Computed values

AgCu7 in P4/mmm, no. 123 | HSE06 | lowest q = 0 optical phonon frequency ν_opt (minus sign if imaginary) 63.46 cm-1
Pd3Si2 in R-3m | r²SCAN | lowest q = 0 optical phonon frequency ν_opt (minus sign if imaginary) 59.67 cm-1
RbMg4SbBi2 in P4/mmm, no. 123 | SevenNet-l3i5 (machine-learned potential) | lowest q = 0 optical phonon frequency ν_opt (minus sign if imaginary) 27.17 cm-1
YScF6 in Fm-3m | PET-MAD-S 1.6+D3(BJ) (machine-learned potential) | lowest q = 0 optical phonon frequency ν_opt (minus sign if imaginary) -47.28 cm-1
WRu2Cu in Ama2 | MACE-MPA-0 (machine-learned potential) | lowest q = 0 optical phonon frequency ν_opt (minus sign if imaginary) 67.98 cm-1
Mn2FeNi in Pmm2, no. 25 | LDA | lowest q = 0 optical phonon frequency ν_opt (minus sign if imaginary) 147.1 cm-1
wolframite indium orthotantalate | PBEsol | lowest q = 0 optical phonon frequency ν_opt (minus sign if imaginary) 105.1 cm-1 | isotropic average of the lattice thermal conductivity tensor at room temperature 11.59 W/(m·K) | κl,avg (300 K, no isotope scattering) 11.59 W/(m·K)
CsClF6 in R-3m | r²SCAN | lowest q = 0 optical phonon frequency ν_opt (minus sign if imaginary) 42.49 cm-1 | average electronic part of the relative permittivity 2.318 | direction-averaged n(0) 1.522 | signed birefringence (nε − nω) 0.005
SrNi2As2 in I4/mmm, no. 139, (100) biaxial strain, ε = +3% | MACE-MPA-0 (machine-learned potential) | lowest q = 0 optical phonon frequency ν_opt (minus sign if imaginary) -45.70 cm-1
Ge3Sn2C3 in Fmm2, no. 42 | MACE-MPA-0 (machine-learned potential) | lowest q = 0 optical phonon frequency ν_opt (minus sign if imaginary) 92.82 cm-1
TiRu3C2N2 in I4/mmm, no. 139 | PET-MAD-S 1.6 (machine-learned potential) | lowest q = 0 optical phonon frequency ν_opt (minus sign if imaginary) -278.3 cm-1
zircon-type lutetium vanadate in I41/amd, no. 141, +2.4% biaxial strain in (001), no Poisson relaxation | SevenNet-0+D3(BJ) (machine-learned potential) | lowest q = 0 optical phonon frequency ν_opt (minus sign if imaginary) 80.54 cm-1
Li2InScSe3S in P1 | PET-MAD-S 1.6 (machine-learned potential) | lowest q = 0 optical phonon frequency ν_opt (minus sign if imaginary) 72.93 cm-1
Pb3S2Se in I4/mmm, no. 139 | PBEsol | lowest q = 0 optical phonon frequency ν_opt (minus sign if imaginary) 27.57 cm-1
Cd3Zn2Se3STe in Cm, +2% uniaxial strain along [010] | CHGNet 0.3.0+D3(BJ) (machine-learned potential) | lowest q = 0 optical phonon frequency ν_opt (minus sign if imaginary) 18.83 cm-1
Cu2HgBrCl2I in P1, no. 1, (001) biaxial strain, ε = +0.8% | GFN1-xTB (tight binding) | lowest q = 0 optical phonon frequency ν_opt (minus sign if imaginary) 47.50 cm-1
Fe3Cu4Ga in P4/mmm, no. 123, lattice fixed to that of Fe3Co4Ga | SevenNet-0 (machine-learned potential) | lowest q = 0 optical phonon frequency ν_opt (minus sign if imaginary) -131.5 cm-1
K2ZrTeO6 in Fm-3m | SevenNet-0 (machine-learned potential) | lowest q = 0 optical phonon frequency ν_opt (minus sign if imaginary) 132.8 cm-1
V2Fe in P-3m1, no. 164, external pressure of 7.5 GPa | HSE06 | lowest q = 0 optical phonon frequency ν_opt (minus sign if imaginary) 274.0 cm-1
ZnTiTeO6 in P312, no. 149 | PBEsol | lowest q = 0 optical phonon frequency ν_opt (minus sign if imaginary) 61.93 cm-1 | average electronic part of the relative permittivity 5.308 | direction-averaged n(0) 2.304 | signed birefringence (nε − nω) -0.365
barium zirconium oxide (BaZrO3) in I4/mcm, no. 140, +3% biaxial strain in (001), no Poisson relaxation | r²SCAN | lowest q = 0 optical phonon frequency ν_opt (minus sign if imaginary) 32.81 cm-1 | average electronic part of the relative permittivity 4.483 | direction-averaged n(0) 2.117 | signed birefringence (nε − nω) 0.009; vs experiment: unstrained BaZrO3 (Pm-3m): electronic permittivity 4
AcSCl in F-43m, no. 216, (111) biaxial strain, ε = +0.5% | r²SCAN | lowest q = 0 optical phonon frequency ν_opt (minus sign if imaginary) 149.1 cm-1 | average electronic part of the relative permittivity 4.318 | direction-averaged n(0) 2.078 | signed birefringence (nε − nω) 0.001
Cd3Mn2SeTe4 in I-4m2 | PBEsol (remark: not the ground state) | lowest q = 0 optical phonon frequency ν_opt (minus sign if imaginary) 29.16 cm-1
stannite BeCu2SnSe4 in I-42m | PBEsol | lowest q = 0 optical phonon frequency ν_opt (minus sign if imaginary) 62.41 cm-1
Sb3Se2 in R-3m, no. 166, (0001) biaxial strain, ε = -1.2% | HSE06 | lowest q = 0 optical phonon frequency ν_opt (minus sign if imaginary) 32.76 cm-1
YRu2GeAs in I4mm, no. 107 | PBEsol | lowest q = 0 optical phonon frequency ν_opt (minus sign if imaginary) 120.7 cm-1
RbCrF6 in R-3, no. 148 | r²SCAN | lowest q = 0 optical phonon frequency ν_opt (minus sign if imaginary) -408.2 cm-1
RbSiH2 in C2, no. 5 | PBEsol | lowest q = 0 optical phonon frequency ν_opt (minus sign if imaginary) 56.55 cm-1 | average electronic part of the relative permittivity 3.560 | direction-averaged n(0) 1.887
titanium disulphide (TiS2) in C2/m, no. 12 | r²SCAN | lowest q = 0 optical phonon frequency ν_opt (minus sign if imaginary) -34.88 cm-1
half-Heusler MgPtSb in F-43m, no. 216 | LDA | lowest q = 0 optical phonon frequency ν_opt (minus sign if imaginary) 138.2 cm-1
RbCsSe in P4/nmm | PBEsol | lowest q = 0 optical phonon frequency ν_opt (minus sign if imaginary) 14.40 cm-1 | average electronic part of the relative permittivity 4.099 | direction-averaged n(0) 2.025
VTa2B2 in P4/mbm, no. 127 | PET-OMAD-S (machine-learned potential) | lowest q = 0 optical phonon frequency ν_opt (minus sign if imaginary) 120.5 cm-1